Computed values

Calculations on the band of the Ge-Si stretch of SiH bonded to Ge and two Si (mixed with the motion of the slab's own bonds; one mode per cell) at the reacting site after the step SiH2* → SiH* + H* (bridging neighbouring atoms of two dimers in one row (Si and Ge)) on slab of Si(001) with an otherwise unterminated 2×1 surface (A_cell = 2.4 nm²) with GGA-PBEsol (remark: not checked against measurements; the product may have lower forms; less sure, as it couples to atoms that were held; rough, from few k-points) yield an infrared intensity (per cell, summed over both in-plane directions) of 45 km/mol.

Calculations on the band of the antisymmetric Si-O stretch of O bonded to two Si (one mode per cell) at the reacting site after the step O-H* + SiPh(OMe)3 → O-SiPh(OMe)2* + MeOH on α-cristobalite SiO₂(101) surface with 4.9 single silanol groups per nm² (A_cell = 1.6 nm²) with GGA-PBEsol (remark: not checked against measurements; the product may have lower forms) yield an infrared intensity (per cell, field normal to the surface) of 260 km/mol.

With rev-vdW-DF2, we obtain for the band of the antisymmetric N-H stretch of NH2 bonded to Si (2 modes per cell) at the reacting site after the step N-MoF5* + NH3 → N-MoF4(NH2)* + HF (earlier: MoF6 binds at N-H and loses F as HF; one surface proton had also moved) on β-Si3N4(0001) with 6.0 NH2 and 6.0 NH per nm² (1.5 nm² cell) (remark: not checked against measurements; the product may have lower forms) an infrared intensity (per cell, field normal to the surface) of 8.7 km/mol.

Calculations on the band of the O-H stretch of OH bonded to two Al (the higher in wavenumber of 2 such; 2 modes per cell) at the reacting site before the step O-H* + Hf(MeCp)2Me(OMe) → O-Hf(MeCp)2(OMe)* + CH4 on hydroxyl-covered (0001) face of alpha-Al₂O₃ with 15.3 bridged OH groups/nm² (A_cell = 1.4 nm²) with r2SCAN+rVV10 (remark: not checked against measurements) yield an infrared intensity (per cell, field normal to the surface) of 25 km/mol.